clean Ru(0001) surface, reaction Ta(NMe2)5 → C10H29N5Ta* + H* (by C-H scission; Ta(NMe2)5 = pentakis(dimethylamido)tantalum) at a full inhibitor layer of (dimethylamino)trimethylsilane (bound by SiMe3(NMe2) → SiC5H14N* + ½ H2; 1.9 per nm²), A = 1.57 nm² per cell
functional: optB88-vdW//r2SCAN+rVV10
remark: not checked against measurements; the inhibitors move aside, over an unknown barrier
reaction energy with the products still adsorbed, referenced to the separated reactants: 0.00 eV

dissociation of adsorbed MoOF into adsorbed MoF and O on C-precovered Mo(110) (8.9 C atoms per nm²), in-plane cell area 1.12 nm²
functional: rev-vdW-DF2
remark: this method puts whole depositions too far uphill; the surface itself rearranges; the layer rearranges into a higher form than its reference, and a lower one may exist; an adsorbed state may be short-lived; the layer has a lower arrangement that the search missed; may include a further rebuilding of the surface
reaction energy E_rxn, non-interacting separate adsorbates: -0.89 eV